Simulation summary

Task: estimate the r2SCAN meta-GGA result for a (10-11)-oriented surface of Os$_{2}$Ba$_{6}$ON$_{6}$ (R-3) (N termination above Ba and OsN).
Answer: magnetic moment within the atomic spheres of the uppermost Os atoms 0.20 μB

Q: What does r²SCAN+U give for a (100)-oriented surface of FeK$_{2}$P$_{2}$O$_{7}$ (P-42$_{1}$m) (O termination above K)?
A: The magnetic moment within the atomic spheres of the uppermost Fe atoms is 3.29 μB.

Task: estimate the r²SCAN+U result for a (110)-oriented surface of MoZrScO$_{6}$ (P4$_{2}$nm) (O termination above 2 O).
Answer: magnetic moment within the atomic spheres of the uppermost Mo atoms 0.43 μB

Q: What does r2SCAN meta-GGA give for the (001) surface of BaAg2CuV2O8 (P-1) (ending in half a plane of Cu over O, O, Ag, O, V, O and Ba)?
A: The magnetic moment within the atomic spheres of the uppermost Cu atoms is 0.48 μB.